First-principles data

| formula | space group | case | theory | IE (semilocal DFT) [eV] | semilocal EA [eV] |
|---|---|---|---|---|---|
| (110) Ir2WO6 surface | Pna2_1, no. 33 | against: water | r2SCAN meta-GGA | 5.29 | 4.99 |